Within DFT-r2SCAN, VCu4Au5 (P4/mmm) is found to have a V 3d electron count per atom (filled states) of 3.9, a barycentre of the filled part of the V 3d band referenced to the Fermi energy of -1.46 eV, a Cu 3d electron count per atom (filled states) of 9.8, a barycentre of the filled part of the Cu 3d band referenced to the Fermi energy of -2.55 eV, an Au 5d electron count per atom (filled states) of 9.7 and a barycentre of the filled part of the Au 5d band referenced to the Fermi energy of -4.95 eV.
NiRuZnGa (Pmmm) was studied in DFT-r2SCAN, where its Ga 4s electron count per atom (filled states) equals 1.2, its barycentre of the filled part of the Ga 4s band referenced to the Fermi energy equals -7.39 eV, its Ga 4p electron count per atom (filled states) equals 2.4 and its barycentre of the filled part of the Ga 4p band referenced to the Fermi energy equals -4.08 eV.
CrPd7Cu4 (C2/m) was studied in DFT-r2SCAN, where its Cr 3d electron count per atom (filled states) equals 4.8, its barycentre of the filled part of the Cr 3d band referenced to the Fermi energy equals -1.88 eV, its Pd 4d electron count per atom (filled states) equals 9.4, its barycentre of the filled part of the Pd 4d band referenced to the Fermi energy equals -2.61 eV, its Cu 3d electron count per atom (filled states) equals 9.8 and its barycentre of the filled part of the Cu 3d band referenced to the Fermi energy equals -2.13 eV.
Ca₂CoNpO₆ (P2₁/c, #14) was studied in r2SCAN+U, where its Co 3d electron count per atom (filled states) equals 7.1, its band center ε_3d − E_VBM of occupied Co states equals -2.52 eV, its Np 6d electron count per atom (filled states) equals 1.7, its band center ε_6d − E_VBM of occupied Np states equals -3.78 eV, its Np 5f electron count per atom (filled states) equals 3.6 and its band center ε_5f − E_VBM of occupied Np states equals -1.78 eV.
Within DFT-r2SCAN, weberite-type Ho₃TaO₇ is found to have a Ho 5d electron count per atom (filled states) of 1.2, a band center ε_5d − E_VBM of occupied Ho states of -2.59 eV, a Ta 5d electron count per atom (filled states) of 2.3, a band center ε_5d − E_VBM of occupied Ta states of -4.13 eV, an O 2p electron count per atom (filled states) of 4.9 and a band center ε_2p − E_VBM of occupied O states of -2.19 eV.
ScNi₃CuB (P6/mmm, #191) was studied in DFT-r2SCAN, where its Sc 3d electron count per atom (filled states) equals 1.8, its barycentre of the filled part of the Sc 3d band referenced to the Fermi energy equals -2.59 eV, its Ni 3d electron count per atom (filled states) equals 8.8, its barycentre of the filled part of the Ni 3d band referenced to the Fermi energy equals -2.41 eV, its Cu 3d electron count per atom (filled states) equals 9.7 and its barycentre of the filled part of the Cu 3d band referenced to the Fermi energy equals -3.20 eV.
Within DFT-r2SCAN, TlCu6O8Br (Fm-3m) is found to have a Tl 6s electron count per atom (filled states) of 0.8, a barycentre of the filled part of the Tl 6s band referenced to the Fermi energy of -5.96 eV, a Tl 6p electron count per atom (filled states) of 0.7, a barycentre of the filled part of the Tl 6p band referenced to the Fermi energy of -4.39 eV, a Cu 3d electron count per atom (filled states) of 9.2 and a barycentre of the filled part of the Cu 3d band referenced to the Fermi energy of -2.98 eV.
Within DFT-r2SCAN, ScPd₆Zn (P4/mmm, #123) is found to have a Sc 3d electron count per atom (filled states) of 1.7, a barycentre of the filled part of the Sc 3d band referenced to the Fermi energy of -2.56 eV, a Pd 4d electron count per atom (filled states) of 9.4, a barycentre of the filled part of the Pd 4d band referenced to the Fermi energy of -2.65 eV, a Zn 3d electron count per atom (filled states) of 10 and a barycentre of the filled part of the Zn 3d band referenced to the Fermi energy of -6.94 eV.
Within DFT-r2SCAN, Ba₂(HF)₃(AsF₆)(BF₄)₂F (P6₃/mmc, #194) is found to have a Ba 5p electron count per atom (filled states) of 6.0, a band center ε_5p − E_VBM of occupied Ba states of -8.24 eV, a B 2p electron count per atom (filled states) of 0.8, a band center ε_2p − E_VBM of occupied B states of -3.98 eV, an As 4s electron count per atom (filled states) of 0.6 and a band center ε_4s − E_VBM of occupied As states of -8.92 eV.
Within DFT-r2SCAN, Eu(SeO3)Cl (Pnma) is found to have a Eu 5d electron count per atom (filled states) of 1.2, a band center ε_5d − E_VBM of occupied Eu states of -2.63 eV, a Eu 4f electron count per atom (filled states) of 6.2, a band center ε_4f − E_VBM of occupied Eu states of -0.96 eV, a Se 4p electron count per atom (filled states) of 2.1 and a band center ε_4p − E_VBM of occupied Se states of -4.58 eV.
BaAu₁₁In (C2/m, #12) was studied in DFT-r2SCAN, where its Ba 5p electron count per atom (filled states) equals 6.0, its barycentre of the filled part of the Ba 5p band referenced to the Fermi energy equals -13.51 eV, its Au 5d electron count per atom (filled states) equals 9.8, its barycentre of the filled part of the Au 5d band referenced to the Fermi energy equals -4.31 eV, its In 5s electron count per atom (filled states) equals 1.3 and its barycentre of the filled part of the In 5s band referenced to the Fermi energy equals -6.57 eV.
FeRhPd₂ (Pmmn, #59) was studied in DFT-r2SCAN, where its Fe 3d electron count per atom (filled states) equals 6.4, its barycentre of the filled part of the Fe 3d band referenced to the Fermi energy equals -3.65 eV, its Rh 4d electron count per atom (filled states) equals 8.3, its barycentre of the filled part of the Rh 4d band referenced to the Fermi energy equals -2.59 eV, its Pd 4d electron count per atom (filled states) equals 9.3 and its barycentre of the filled part of the Pd 4d band referenced to the Fermi energy equals -3.30 eV.
Rb4(O2)Br3 (C2/c) was studied in r2SCAN+rVV10, where its Rb 4p electron count per atom (filled states) equals 6.0, its band center ε_4p − E_VBM of occupied Rb states equals -10.56 eV, its O 2p electron count per atom (filled states) equals 4.3, its band center ε_2p − E_VBM of occupied O states equals -4.18 eV, its Br 4p electron count per atom (filled states) equals 5.8 and its band center ε_4p − E_VBM of occupied Br states equals -2.11 eV.
Within DFT-r2SCAN, LaPd₂BiSb (P4/nmm, #129) is found to have a Sb 5p electron count per atom (filled states) of 3.5 and a barycentre of the filled part of the Sb 5p band referenced to the Fermi energy of -3.41 eV.
Sr₂Pd₂As (C2/m, #12) was studied in r2SCAN+rVV10, where its Pd 4d electron count per atom (filled states) equals 9.6, its barycentre of the filled part of the Pd 4d band referenced to the Fermi energy equals -2.78 eV, its As 4s electron count per atom (filled states) equals 1.7, its barycentre of the filled part of the As 4s band referenced to the Fermi energy equals -11.10 eV, its As 4p electron count per atom (filled states) equals 4.2 and its barycentre of the filled part of the As 4p band referenced to the Fermi energy equals -2.96 eV.
C₁₇H₈F₃N₅ (P1̄, #2) was studied in r2SCAN+rVV10, where its C 2p electron count per atom (filled states) equals 2.6, its band center ε_2p − E_VBM of occupied C states equals -5.54 eV, its H 1s electron count per atom (filled states) equals 0.7, its band center ε_1s − E_VBM of occupied H states equals -6.21 eV, its N 2p electron count per atom (filled states) equals 3.2 and its band center ε_2p − E_VBM of occupied N states equals -4.32 eV.
Within DFT-r2SCAN, La2CuZn3Ga4 (P-4m2) is found to have a Zn 3d electron count per atom (filled states) of 9.9, a barycentre of the filled part of the Zn 3d band referenced to the Fermi energy of -7.52 eV, a Ga 4s electron count per atom (filled states) of 1.3, a barycentre of the filled part of the Ga 4s band referenced to the Fermi energy of -6.36 eV, a Ga 4p electron count per atom (filled states) of 2.6 and a barycentre of the filled part of the Ga 4p band referenced to the Fermi energy of -2.57 eV.
Within DFT-r2SCAN, VCr₂Mn (F4̄3m, #216) is found to have a V 3d electron count per atom (filled states) of 3.9, a barycentre of the filled part of the V 3d band referenced to the Fermi energy of -1.79 eV, a Cr 3d electron count per atom (filled states) of 5.1, a barycentre of the filled part of the Cr 3d band referenced to the Fermi energy of -2.32 eV, a Mn 3d electron count per atom (filled states) of 5.7 and a barycentre of the filled part of the Mn 3d band referenced to the Fermi energy of -2.82 eV.
Sr₂Mg₄Sn₃Ge (P4̄m2, #115) was studied in DFT-r2SCAN, where its Ge 4p electron count per atom (filled states) equals 3.5 and its barycentre of the filled part of the Ge 4p band referenced to the Fermi energy equals -2.30 eV.
V5Mo4Cr2 (P-1) was studied in DFT-r2SCAN, where its V 3d electron count per atom (filled states) equals 3.9, its barycentre of the filled part of the V 3d band referenced to the Fermi energy equals -1.43 eV, its Mo 4d electron count per atom (filled states) equals 5.3, its barycentre of the filled part of the Mo 4d band referenced to the Fermi energy equals -2.49 eV, its Cr 3d electron count per atom (filled states) equals 5.1 and its barycentre of the filled part of the Cr 3d band referenced to the Fermi energy equals -1.87 eV.
Within DFT-r2SCAN, Ni14GaSi (P4/mmm) is found to have a Si 3p electron count per atom (filled states) of 3.1 and a barycentre of the filled part of the Si 3p band referenced to the Fermi energy of -5.05 eV.
Within r2SCAN+rVV10, C₁₁H₁₂N₂O₉ (P1̄, #2) is found to have a N 2p electron count per atom (filled states) of 1.8 and a band center ε_2p − E_VBM of occupied N states of -7.99 eV.
C14H16O4 (P-1) was studied in r2SCAN+rVV10, where its C 2p electron count per atom (filled states) equals 2.7, its band center ε_2p − E_VBM of occupied C states equals -5.57 eV, its H 1s electron count per atom (filled states) equals 0.6, its band center ε_1s − E_VBM of occupied H states equals -5.77 eV, its O 2p electron count per atom (filled states) equals 4.4 and its band center ε_2p − E_VBM of occupied O states equals -4.89 eV.
La₂FePdO₆ (C2/m, #12) was studied in r2SCAN+U, where its Pd 4d electron count per atom (filled states) equals 8.2, its band center ε_4d − E_VBM of occupied Pd states equals -3.61 eV, its O 2p electron count per atom (filled states) equals 4.9 and its band center ε_2p − E_VBM of occupied O states equals -3.59 eV.